Calculated properties

Compound & Symmetry & Theory & Formation energy [eV/atom] \\
\hline
tetragonal La₂AlO₄ (lanthanum aluminum oxide) & I4/mmm & r²SCAN & -3.41 \\